We ran DFT-r2SCAN on BaMnPtO6 in P312 and found that its modulus of the Mn atomic spin moment with SO coupling is 2.26 μ_B and its modulus of the Pt atomic spin moment with SO coupling is 0.45 μ_B.
We ran DFT-r2SCAN on Zr8C3O2 in C2/m and found that its Bader partial charge averaged over Zr sites is 1.20 e, its Bader partial charge averaged over C sites is -2.19 e and its Bader partial charge averaged over O sites is -1.50 e.
When Cs3Y2ScS6 in C2/m is calculated with DFT-HSE06, the calculated band-gap energy is 2.90 eV.
We ran r2SCAN+U on Ba2Fe2As4O11 in I4/mcm and found that its volume per atom is 16.1 Å^3/atom.
When Ba2GdTaO6 in C2/m is calculated with DFT-r2SCAN, the hull distance is 0.0 meV per atom, the E_coh is 6.74 eV atom⁻¹, the density is 7.65 g/cm3 and the E_form (SOC) is -3.425 eV atom⁻¹.
When Sr2Ir3Zn2 in C2/m is calculated with DFT-r2SCAN, the Fermi-level density of states g(E_F) in the presence of SOC is 0.36 per eV per atom.
We ran DFT-r2SCAN on Pb2Te2O7 in Cm and found that its Pb 6s orbital occupancy per atom is 1.9, its occupied Pb 6s band center relative to the valence band maximum is -5.09 eV, its Pb 6p orbital occupancy per atom is 0.9, its occupied Pb 6p band center relative to the valence band maximum is -3.14 eV, its Te 5s orbital occupancy per atom is 1.0 and its occupied Te 5s band center relative to the valence band maximum is -8.96 eV.
When CaZn2Ga in Amm2 is calculated with DFT-r2SCAN, the perceptual lightness L* is 82, the CIELAB red-green coordinate a* is 2, the b* is -1 and the chroma (C*_ab) is 2.
We ran DFT-r2SCAN on AgCuRhO4 in Imma and found that its formation energy from the elements is -0.62 eV atom⁻¹.
When Al4SnO7 in Pmn2_1 is calculated with DFT-r2SCAN, the avg. Bader vol. (Al) is 3.6 Å3, the avg. Bader vol. (Sn) is 26.0 Å3 and the avg. Bader vol. (O) is 17.5 Å3.
We ran r2SCAN+rVV10 on BaZnSb2 in I4/mmm and found that its volume per atom is 29.7 Å^3/atom.
When NdCu2Si2 in I4/mmm is calculated with DFT-r2SCAN, the volume per atom is 16.4 Å^3/atom.
We ran DFT-HSE06 on Ca3MgFe2(CO3)6 in P-1 and found that its max. abs. magnetic moment per Fe atom (within atomic spheres) is 3.50 μ_B.
When Ba2FeNi2N2 in Cmce is calculated with DFT-r2SCAN, the maximum spin moment within an atomic sphere is 2.45 μ_B and the stabilization energy of the best altermagnetic state over the best competing magnetic state is -23 meV per magnetic atom.
When CsICl2 in R-3m is calculated with r2SCAN + SOC, the spin splitting of the valence band is 0.00 meV, the spin-splitting coefficient α_VB is 0.00 eV Å, the spin splitting of the conduction band is 0.00 meV and the conduction band spin splitting parameter α_c is 0.00 eV Å.
We ran r2SCAN+rVV10 on Ba7Bi2AsO2 in I4/mmm and found that its C11 is 72.7 GPa, its C12 is 25.7 GPa, its C13 is 24.7 GPa, its C33 is 55.5 GPa, its C44 is 17.0 GPa and its C66 is 22.4 GPa.
We ran r2SCAN+U on AlCrV2O6 in R3 and found that its G-modulus is 94.4 GPa, its Young's modulus (Y) is 249 GPa, its negative ratio of transverse to axial strain is 0.32, its density is 4.78 g/cm3, its bulk modulus −V(∂P/∂V) is 233 GPa and its universal anisotropic index is 0.31.
When Ti4SnTe8 in R-3m is calculated with r2SCAN+rVV10, the Bader partial charge averaged over Ti sites is 1.46 e, the Bader partial charge averaged over Sn sites is 0.87 e and the Bader partial charge averaged over Te sites is -0.84 e.
We ran DFT-r2SCAN on Y3Cu2Sn4 in C2/m and found that its real part of the relative permittivity at 633 nm is 2.8 and its imaginary part of the dielectric constant at a wavelength of 633 nm is 18.
When Na2Sr3PbO6 in C2/m is calculated with DFT-r2SCAN, the calculated direct band gap with SOC is 2.08 eV.
We ran r2SCAN+U on Zn2CoTeO6 in C2/c and found that its Bader partial charge averaged over Zn sites is 1.36 e, its Bader partial charge averaged over Co sites is 1.42 e, its Bader partial charge averaged over Te sites is 3.42 e and its Bader partial charge averaged over O sites is -1.26 e.
We ran r2SCAN+rVV10 on Na3Sr3Sb2As in P-62m and found that its avg. Bader vol. (Na) is 10.5 Å3, its avg. Bader vol. (Sr) is 22.6 Å3, its avg. Bader vol. (Sb) is 58.1 Å3 and its avg. Bader vol. (As) is 54.6 Å3.
We ran DFT-r2SCAN on Cs3AuF6 in P4/mnc and found that its first-neighbor distance r(Au–F) is 1.93 angstrom and its first-neighbor distance r(Cs–F) is 2.86 angstrom.
We ran r2SCAN+rVV10 on Au2GaBr6 in C2/c and found that its Au 5d orbital occupancy per atom is 9.6, its mean energy of the filled gold 5d states measured from the Fermi level is -3.39 eV, its Ga 4s orbital occupancy per atom is 1.0, its mean energy of the filled gallium 4s states measured from the Fermi level is -8.80 eV, its Ga 4p orbital occupancy per atom is 1.6 and its Br 4p orbital occupancy per atom is 5.3.